Calculated properties

1. RuSb in Pnma: r²SCAN formation enthalpy -0.1 eV atom⁻¹